We ran r²SCAN+rVV10 on Ag₄Tl₅NaS₁₀ (space group No. 82) and found that its magnetization M is 0.0 Bohr magnetons per atom.